First-principles data

orthorhombic Co5Pt6Ni in Immm, neutral Pt vacancy (next to 6 Co, 2 Ni and 4 Pt), 36-atom host supercell, chemical potentials taken from the elemental phases / MACE-MPA-0 (machine-learned potential) / defect formation enthalpy ΔH_f 1.94 eV
KNaTeBr6 in P312, neutral Li interstitial, 27-atom cell, from the pure elements / HSE06 hybrid DFT (remark: doubtful: it includes the strain energy of another functional's geometry) / defect formation enthalpy ΔH_f -1.14 eV